Simulation summary

r2SCAN+rVV10 predicts that substitutional Sb on the Te site (Sb$_\text{Te}$) in antiperovskite Na$_{3}$TeH (1 in 8) has a cell spin magnetic moment of 1 μ_B and a maximum site-projected spin moment of 0.514 μ_B. DFT-PBEsol gives neutral interstitial F (F$_\text{i}$) in Sc$_{2}$CsF$_{7}$ (Cmmm) (30-atom cell) a cell spin magnetic moment of 1 μ_B and a maximum site-projected spin moment of 0.474 μ_B. DSH gives neutral interstitial Rh (Rh$_\text{i}$) in RhKRb$_{2}$Cl$_{6}$ (P$\bar{3}$m1) (30-atom cell) a cell spin magnetic moment of 1 μ_B and a maximum site-projected spin moment of 0.508 μ_B. WC predicts that substitutional P on the S site (P$_\text{S}$) (site 5 of 5) in Sr$_{2}$B$_{2}$S$_{5}$ (P1) (1 in 20) has a cell spin magnetic moment of 1 μ_B and a maximum site-projected spin moment of 0.612 μ_B. mTASK predicts that NiAl$_{5}$Ca$_{4}$O$_{13}$ (P$\bar{4}$2c) (middle pair) has a cell spin magnetic moment of 6 μ_B and a maximum site-projected spin moment of 2.110 μ_B. DD-r2SCANH predicts that the neutral Zn vacancy (V$_\text{Zn}$) (site 2 of 5) in Zn$_{5}$CdSSe$_{5}$ (Cm) (36-atom cell) (remark: doubtful: the k-mesh, or the interpolation on it, may be too coarse) has a cell spin magnetic moment of 2 μ_B and a maximum site-projected spin moment of 0.237 μ_B. DFT (r2SCAN) predicts that K substituting for Ti in tetragonal SrTiO3 (1 in 8) has a cell spin magnetic moment of 3 μ_B and a maximum site-projected spin moment of 0.395 μ_B. DFT-PBEsol gives substitutional Rh on the Mg site (Rh$_\text{Mg}$) in wolframite-type WMgO$_{4}$ (P2/c) (1 in 4) (remark: doubtful: the moment doesn't fit the electron count, so bands are partly filled on this k-mesh) a cell spin magnetic moment of 0.692 μ_B and a maximum site-projected spin moment of 0.285 μ_B. TASK predicts that substitutional Re on the Sc site (Re$_\text{Sc}$) in hexagonal delafossite CuScO$_{2}$ (12.5% Re) has a cell spin magnetic moment of 2 μ_B and a maximum site-projected spin moment of 1.738 μ_B. DFT-PBEsol predicts that the neutral Sc vacancy (V$_\text{Sc}$) (site 3 of 3) in ordered Sc$_{0.625}$In$_{0.375}$N (Amm2) (32-atom cell) (remark: doubtful) has a cell spin magnetic moment of 0.082 μ_B and a maximum site-projected spin moment of 0.010 μ_B. SCAN+rVV10 predicts that substitutional P on the Si site (P$_\text{Si}$) in stishovite (SiO$_{2}$) (P4$_{2}$/mnm) (1 in 8) has a cell spin magnetic moment of 0.998 μ_B and a maximum site-projected spin moment of 0.361 μ_B. r2SCAN+D3(BJ) gives substitutional P on the Se site (P$_\text{Se}$) in ordered CdS$_{0.5}$Se$_{0.5}$ (P$\bar{4}$m2) (1 in 8) (remark: doubtful) a cell spin magnetic moment of 0.333 μ_B and a maximum site-projected spin moment of 0.120 μ_B. WC predicts that substitutional Hf on the In site (Hf$_\text{In}$) (site 2 of 2) in Ga$_{5}$In$_{2}$P$_{7}$ (Cm) (1 in 4) (remark: doubtful) has a cell spin magnetic moment of 0.374 μ_B and a maximum site-projected spin moment of 0.184 μ_B. DFT (LDA) predicts that Sb substituting for Mg in Mg2PN3 (Cmc21) (12.5% Sb) has a cell spin magnetic moment of 0.999 μ_B and a maximum site-projected spin moment of 0.245 μ_B. TASK predicts that the neutral As vacancy (V$_\text{As}$) in ordered InP$_{0.75}$As$_{0.25}$ (I2$_{1}$2$_{1}$2$_{1}$) (32-atom cell) (remark: doubtful: the moment doesn't fit the electron count, so bands are partly filled on this k-mesh) has a cell spin magnetic moment of 0.561 μ_B and a maximum site-projected spin moment of 0.063 μ_B. EV93 predicts that the neutral Cd vacancy (V$_\text{Cd}$) in ordered Mg$_{0.75}$Cd$_{0.25}$Se (P$\bar{4}$3m) (32-atom cell) has a cell spin magnetic moment of 2 μ_B and a maximum site-projected spin moment of 0.245 μ_B. DFT (r2SCAN) predicts that substitutional Se on the C site (Se$_\text{C}$) in wurtzite SiC (1 in 36) (remark: doubtful: the moment doesn't fit the electron count, so bands are partly filled on this k-mesh) has a cell spin magnetic moment of 1.112 μ_B and a maximum site-projected spin moment of 0.035 μ_B. DFT (LDA) predicts that the neutral Zn vacancy (V$_\text{Zn}$) (site 5 of 7) in ordered Mg$_{0.125}$Zn$_{0.875}$O (Cm) (32-atom cell) (remark: doubtful: the moment doesn't fit the electron count, so bands are partly filled on this k-mesh) has a cell spin magnetic moment of 1.812 μ_B and a maximum site-projected spin moment of 0.411 μ_B. r2SCAN+rVV10 gives Pb substituting for Sb in a sheet of CoSb2O3Br2 (12.5% Pb) (remark: not the ground state) a cell spin magnetic moment of 13 μ_B and a maximum site-projected spin moment of 2.642 μ_B. hybrid DFT (HSE06) predicts that substitutional Lu on the Hf site (Lu$_\text{Hf}$) in cotunnite HfO$_{2}$ (Pnma) (1 in 8) (remark: doubtful) has a cell spin magnetic moment of 0.500 μ_B and a maximum site-projected spin moment of 0.092 μ_B. r2SCAN+D3(BJ)-ATM gives Ti substituting for Al (next to 1 N) in Al6C3N2 (R-3m) (1 in 24) (remark: doubtful: the moment doesn't fit the electron count, so bands are partly filled on this k-mesh) a cell spin magnetic moment of 1.25 μ_B and a maximum site-projected spin moment of 0.608 μ_B. mTASK predicts that Sb substituting for Se in SeO2 (P212121) (1 in 8) has a cell spin magnetic moment of 0.998 μ_B and a maximum site-projected spin moment of 0.287 μ_B. r2SCAN+rVV10 predicts that Ti substituting for Sc in RbScO2 (I-42d) (1 in 8) has a cell spin magnetic moment of 1 μ_B and a maximum site-projected spin moment of 0.523 μ_B. DFT-PBEsol predicts that neutral interstitial N (N$_\text{i}$) in LaBaNO (Pmc2$_{1}$) (32-atom cell) has a cell spin magnetic moment of 1 μ_B and a maximum site-projected spin moment of 0.164 μ_B.